Calculated properties

barium calcium magnesium phosphide BaCaMgP2 [Cmc21]; r2SCAN meta-GGA; ε_elec from r2SCAN: 7.49
zircon-type scandium vanadate; r2SCAN meta-GGA; ε_elec from r2SCAN: 4.68
β-selenium(IV) oxide; r2SCAN meta-GGA; ε_elec from r2SCAN: 3.98
monoclinic bismuth trioxide; r2SCAN meta-GGA; ε_elec from r2SCAN: 6.10
bismuth tantalum oxide Bi7Ta3O18 [C2/m]; r2SCAN meta-GGA; ε_elec from r2SCAN: 5.73
Sr2AuSb [Fm-3m]; r2SCAN meta-GGA; ε_elec from r2SCAN: 18.07
Ga2SiS [I-42d]; r2SCAN meta-GGA; ε_elec from r2SCAN: 10.21
Sr6CdZr(BO3)6 [R-3]; r2SCAN meta-GGA; ε_elec from r2SCAN: 3.14
4H-CdTe [P63mc]; r2SCAN meta-GGA; ε_elec from r2SCAN: 7.41; vs experiment: CdTe (F-43m): electronic permittivity 7.13
Ag3InGa2Se6 [I-4]; r2SCAN meta-GGA; ε_elec from r2SCAN: 7.92
magnesium zinc sulfide MgZnS2 [P-4m2]; r2SCAN meta-GGA; ε_elec from r2SCAN: 4.54
CaScO(BO3) [Pnma]; r2SCAN meta-GGA; ε_elec from r2SCAN: 3.35
NdTeF [P4/nmm]; r2SCAN meta-GGA; ε_elec from r2SCAN: 7.96
Sr6BiAl(BO3)6 [R-3]; r2SCAN meta-GGA; ε_elec from r2SCAN: 3.18
LiCN (lithium cyanide) [Pnma]; r2SCAN meta-GGA; ε_elec from r2SCAN: 1.95
indium gallium nitride InGa7N8 [Cm]; r2SCAN meta-GGA; ε_elec from r2SCAN: 5.66
TeS2 [R-3m]; r2SCAN meta-GGA; ε_elec from r2SCAN: 14.12
Tl3AsS3 [R3m]; r2SCAN meta-GGA; ε_elec from r2SCAN: 8.98
chalcopyrite copper aluminum sulfide [I-42d]; r2SCAN meta-GGA; ε_elec from r2SCAN: 5.91
copper gallium aluminum selenide Cu2GaAlSe4 [I-4]; r2SCAN meta-GGA; ε_elec from r2SCAN: 8.09; vs experiment: CuAl0.5Ga0.5Se2 (alloy, I-42d): electronic permittivity 6.48 (single crystal, in the basal plane, from reflectivity at 3000-4000 cm-1, infrared reflectivity)
indium aluminum antimonide InAlSb2 [P-4m2]; r2SCAN meta-GGA; ε_elec from r2SCAN: 11.98
calcium yttrium aluminum oxide Ca2Y2Al4O11 [Cm]; r2SCAN meta-GGA; ε_elec from r2SCAN: 3.56
CoC6N6H3 (cobalticyanic acid) [P-31m]; r2SCAN meta-GGA; ε_elec from r2SCAN: 2.94
yttrium bismuth vanadium oxide YBiV2O8 [I-4m2]; r2SCAN meta-GGA; ε_elec from r2SCAN: 4.66
alpha-Ga2O3 [R-3c]; r2SCAN meta-GGA; ε_elec from r2SCAN: 4.01; vs experiment: electronic permittivity 3.69 (α, corundum)
Te2SeO7 [Pmn21]; r2SCAN meta-GGA; ε_elec from r2SCAN: 4.01
Cu2InAlSeS3 [P1]; r2SCAN meta-GGA; ε_elec from r2SCAN: 7.28
magnesium cadmium tin phosphide MgCdSn2P4 [I-4]; r2SCAN meta-GGA; ε_elec from r2SCAN: 9.21
Mg2InPN4 [Pmn21]; r2SCAN meta-GGA; ε_elec from r2SCAN: 4.69
KScGe2O6 [C2/c]; r2SCAN meta-GGA; ε_elec from r2SCAN: 3.29
potassium magnesium telluride K6MgTe4 [P63mc]; r2SCAN meta-GGA; ε_elec from r2SCAN: 3.70
B20 RuGe [P213]; r2SCAN meta-GGA; ε_elec from r2SCAN: 42.21